When orthorhombic AlOCl in Pmmn, orthorhombic (-1% uniaxial strain along [100]) is calculated with PBE+D3(BJ) (remark: without LO-TO splitting), the maximum zone-center phonon frequency (no LO-TO splitting) is 791 cm-1.